| compound | case | functional | remark | Wiberg bond order from Zn to the ligand's amine N | lowest Wiberg bond order from Zn to water | highest Wiberg bond order from Zn to water |
|---|---|---|---|---|---|---|
| [Zn(N₂H₄)(H₂O)₅]²⁺ dissolved in water | octahedral, singlet, ligand bound by 1 amine N; ligand, in any protonation state: hydrazine | ωB97M-V/SMD//B3LYP-D4 with no outer waters | - | 0.16 | 0.10 | 0.12 |
| [Zn(NH₂OH)(H₂O)₅]²⁺ dissolved in water | octahedral, singlet, ligand bound by 1 amine N, protonated at O on N; ligand, in any protonation state: hydroxylamine | ωB97M-V/SMD//B3LYP-D4 with no outer waters | a structure keeps a stray imaginary mode | 0.15 | 0.10 | 0.11 |